[LDA] rhombohedral AgLiCl₂(10-10) (space group R-3m), t_film = 8.6 Å: calculated minimum direct energy gap = 1.796 eV